{"compound": "Y₃PdIn₅", "space_group": "No. 157", "system": "Va_In⁰ center (12-fold site), supercell size: 27 atoms, reference: pure elements", "method": "HSE06", "remark": "doubtful: it includes the strain energy of another functional's geometry", "defect formation enthalpy ΔH_f [eV]": 1.84}
{"compound": "Hf3ZrS5Te3", "space_group": "Pm", "system": "neutral S vacancy (site 3 of 5), 24-atom cell, from the pure elements", "method": "r2SCAN+D3(BJ)", "defect formation enthalpy ΔH_f [eV]": 4.72}
{"compound": "Rh₅Ni₂", "space_group": "No. 139", "system": "Va_Rh⁰ center (site 2 of 3), Rh-rich limit, 35-atom supercell", "method": "PBEsol", "defect formation enthalpy ΔH_f [eV]": 1.88}
{"compound": "Ti5TaN6", "space_group": "C2/m", "system": "neutral Ti vacancy (site 2 of 3), 36-atom cell, from the pure elements", "method": "r2SCAN", "defect formation enthalpy ΔH_f [eV]": 2.51}